With PBEsol, we obtain for m-ZrO₂ an effective mass of electrons of 1.63 m0.